When trigonal Ge3SiC2 (space group P3m1) (under an applied pressure of 2 GPa) is calculated with LDA, the density of electronic states g(E) within roughly 0.2 eV on either side of the Fermi level is 0.303 states/eV per atom.
When unstrained Ti4AlN3 (P63/mmc) is measured, the highest zone-centre phonon is 596 cm⁻¹ (highest Raman-active mode, E1g, Raman spectroscopy). We ran PBEsol on 413 MAX phase Ti4AlN3 (under biaxial strain of +1% in the (0001) plane) (remark: without LO-TO splitting) and found that its maximum zone-center phonon frequency (no LO-TO splitting) is 613 cm⁻¹.